First-principles data

formula; symmetry; system; theory; remark; result
aqueous-phase conversion of [Pb(CH2N5)(H2O)4]⁺ to [Pb(CH2N5)(OH)(H2O)3] with release of H⁺; -; ligand, in any protonation state: 5-aminotetrazolate; PBE0-D3(BJ)/SMD//B3LYP-D4 with 12 explicit outer waters; "the same calculation in ωB97M-V/SMD missed its lab check; the method's mean absolute error on like measurements is 2.2 log units"; pKa (25 °C) 6.5
α-quartz SiO2; P3221; Ge on Si's site next to interstitial Cu, charge +2, spin 1/2, about C1 symmetry, nucleus: O with 1 Si at 1.68 Å, 1 Ge at 1.78 Å and 1 Cu at 2.16 Å, 2.16 Å from the atom with the most spin; DD-PBE0 on HSE06 geometries; -; "¹⁷O isotropic hyperfine coupling constant -26.5 MHz; ¹⁷O anisotropic HFCC A_aniso (A∥ = A_iso + 2A_aniso) -5.93 MHz; Voronoi atomic spin population ρ 0.028 electrons"
reaction Cu(hfac)(cod)* → Cu(hfac)* + cod* on Al-terminated θ-CuAl2(001) precovered with 3.8 CH3 per nm²; -; 1.83 nm² cell, cod: 1,5-cyclooctadiene, hfac: hexafluoroacetylacetonate; optB88-vdW//rev-vdW-DF2; "the same calculation in rev-vdW-DF2 missed its lab check on clean surfaces' barriers; the surface itself rearranges; a bond is so stretched that an adsorbate may be little more than its pieces; an adsorbed state may be short-lived; it may split as it lands; the saddle has no imaginary mode on a rigid slab; the search may have missed a lower arrangement of the layer; further bonds break past the saddle"; activation barrier relative to the adsorbed reactant 0.89 eV
reaction of SnCl4 with PH3 to form Sn(PH2)Cl3 and HCl in the gas phase; -; -; PBE0-D3(BJ)//ωB97X-D3(BJ); the same calculation in ωB97M-V missed its lab check on activation energies; ΔH‡ (298 K, singlet path, vs. separated reactants) 92.3 kJ mol⁻¹